First-principles data

DFT-HSE06 run on scandium platinum copper germanide (Sc3Pt3CuGe2) in P-62m, (10-10) surface, 17.0 Å film finished: DOS near EF (about ±0.2 eV) = 0.385 states/eV per atom
DFT-r2SCAN run on tin molybdenum selenide (SnMoSe4) in Cm, isolated sheet, 4 layers finished: DOS near EF (about ±0.2 eV) = 0.399 states/eV per atom
DFT-r2SCAN run on Co3Al4 intermetallic in R3m, (11-20) surface, 5.4 Å film finished: DOS near EF (about ±0.2 eV) = 0.465 states/eV per atom, spin polarization near EF = -19.68 %, highest spin magnetic moment among all atomic sites = 1.938 Bohr magnetons
DFT-r2SCAN run on titanium tungsten cobalt germanide (Ti2WCo3Ge3) in Amm2 finished: DOS near EF (about ±0.2 eV) = 0.560 states/eV per atom, spin polarization near EF = -0.48 %, highest spin magnetic moment among all atomic sites = 0.950 Bohr magnetons
DFT-PBEsol run on nickel germanide (Ni5Ge) in Cmmm, (010) surface, 15.5 Å film finished: DOS near EF (about ±0.2 eV) = 1.233 states/eV per atom, spin polarization near EF = -34.91 %, highest spin magnetic moment among all atomic sites = 0.263 Bohr magnetons
DFT-PBEsol run on gold indium antimonide (Au4In2Sb) in R-3m, (11-20) surface, 3.6 Å film finished: DOS near EF (about ±0.2 eV) = 0.528 states/eV per atom
DFT-PBEsol run on (11-20)-oriented AlB2-type gadolinium diboride surface, 6.5 Å film finished: DOS near EF (about ±0.2 eV) = 0.534 states/eV per atom, spin polarization near EF = -18.32 %, highest spin magnetic moment among all atomic sites = 6.979 Bohr magnetons
SOGGA run on Sc2TiZn3 intermetallic in P4/mmm, (110) surface, 13.7 Å film finished: DOS near EF (about ±0.2 eV) = 1.149 states/eV per atom
vdW-DF2 run on Co2PdNi intermetallic in P-6m2, (11-20) surface, 6.4 Å film finished: DOS near EF (about ±0.2 eV) = 1.192 states/eV per atom, spin polarization near EF = -73.83 %, highest spin magnetic moment among all atomic sites = 1.934 Bohr magnetons
OFR2 run on ZrTaRu intermetallic in I4mm, (100) surface, 11.1 Å film finished: DOS near EF (about ±0.2 eV) = 0.741 states/eV per atom
v2-sregTM run on ZrNbGa intermetallic in I4/mmm, (100) surface, 9.6 Å film finished: DOS near EF (about ±0.2 eV) = 1.058 states/eV per atom
BEEF-vdW run on Hf4GaGeC2 in P-6m2 finished: DOS near EF (about ±0.2 eV) = 0.339 states/eV per atom
DFT-PBEsol run on Co4Ni3 intermetallic in P6_3/m, (0001) surface, 5.9 Å film finished: DOS near EF (about ±0.2 eV) = 1.115 states/eV per atom, spin polarization near EF = -74.89 %, highest spin magnetic moment among all atomic sites = 1.786 Bohr magnetons
DFT-r2SCAN run on (110)-oriented D03 Fe3Ge surface, 4.0 Å film finished: DOS near EF (about ±0.2 eV) = 1.019 states/eV per atom, spin polarization near EF = -45.37 %, highest spin magnetic moment among all atomic sites = 2.927 Bohr magnetons
DFT-HSE06 run on Ag4Cu in R-3m, (10-11) surface, 9.8 Å film finished: DOS near EF (about ±0.2 eV) = 0.264 states/eV per atom
DFT-r2SCAN run on Pd2AuCu2 intermetallic in C2/m, (001) surface, 12.9 Å film (remark: doubtful) finished: DOS near EF (about ±0.2 eV) = 0.302 states/eV per atom
DFT-HSE06 run on IrCo2Al intermetallic, (110)-oriented film, about 7 Å thick, with Ag for the outermost Al finished: DOS near EF (about ±0.2 eV) = 0.258 states/eV per atom, spin polarization near EF = -1.72 %, highest spin magnetic moment among all atomic sites = 2.155 Bohr magnetons
DFT-PBEsol run on BaSrPt2Ga2 intermetallic in P-3m1, (11-20) surface, 10.9 Å film finished: DOS near EF (about ±0.2 eV) = 0.544 states/eV per atom
HISS run on PtAg2Cu3 in R3m, (11-20) surface, 8.1 Å film finished: DOS near EF (about ±0.2 eV) = 0.288 states/eV per atom
DFT-r2SCAN run on FeCo4Al3 intermetallic in P4/mmm, (110) surface, 4.0 Å film finished: DOS near EF (about ±0.2 eV) = 0.588 states/eV per atom, spin polarization near EF = -43.31 %, highest spin magnetic moment among all atomic sites = 3.076 Bohr magnetons
DFT-HSE06 run on NiAu intermetallic in P4/nmm finished: DOS near EF (about ±0.2 eV) = 0.218 states/eV per atom, highest spin magnetic moment among all atomic sites = 0.848 Bohr magnetons
r2SCAN-L run on In3Ga2Te5 in I4/mmm finished: DOS near EF (about ±0.2 eV) = 0.434 states/eV per atom
DFT-r2SCAN run on VTc in Pm-3m, (110) surface, 8.5 Å film finished: DOS near EF (about ±0.2 eV) = 0.821 states/eV per atom
mBEEF run on hafnium iron silicide (Hf4FeSi) in P4/mcc, (101) surface, 8.2 Å film finished: DOS near EF (about ±0.2 eV) = 1.016 states/eV per atom
r2SCAN+D3(BJ)-ATM run on scandium copper silicide (ScCu2Si) in Cmcm, (001) surface, 6.3 Å film finished: DOS near EF (about ±0.2 eV) = 0.552 states/eV per atom
vdW-DF2 run on Pd5Se4 in P21/c, (100) surface, 12.9 Å film finished: DOS near EF (about ±0.2 eV) = 0.555 states/eV per atom
DFT (LDA) run on CaLaCuGa intermetallic in F-43m, (110) surface, 10.2 Å film finished: DOS near EF (about ±0.2 eV) = 0.633 states/eV per atom
DFT-HSE06 run on RhIn4 intermetallic in P4/mmm, (001) surface, 12.0 Å film (remark: doubtful) finished: DOS near EF (about ±0.2 eV) = 0.377 states/eV per atom
DFT-r2SCAN run on Ta2MoGa2 intermetallic in P4/mbm, (100) surface, 6.7 Å film finished: DOS near EF (about ±0.2 eV) = 0.821 states/eV per atom
DFT-r2SCAN run on TiNbNi in Ima2 finished: DOS near EF (about ±0.2 eV) = 1.023 states/eV per atom
N12 run on WTiSi2C4 in P3m1 finished: DOS near EF (about ±0.2 eV) = 0.301 states/eV per atom
DFT-PBEsol run on hafnium indium gallium nitride (Hf4InGaN2) in P-6m2 finished: DOS near EF (about ±0.2 eV) = 0.307 states/eV per atom, Voigt–Reuss–Hill shear modulus = 102.1 GPa, modulus of elasticity (Hill average) = 253.7 GPa, elastic stiffness constant C11 = 299.2 GPa, elastic stiffness constant C12 = 86.77 GPa, elastic stiffness constant C13 = 110.4 GPa